Simulation summary

Calculations on monoclinic Bi2OSe2 in #12 with perturbation theory (r2SCAN) yield an electronic permittivity, as AMSET was given it of 10.0.